Computed values

| Compound | Functional | Remark | Reaction energy (each species adsorbed separately) [eV] |
|---|---|---|---|
| Ti(CH₃)Cl₃(ads) → Ti(CH₂)Cl₃(ads) + H(ads) on Si-terminated C54-phase TiSi₂(111) | optB88-vdW//rev-vdW-DF2 | this method puts whole depositions too far uphill | 0.15 |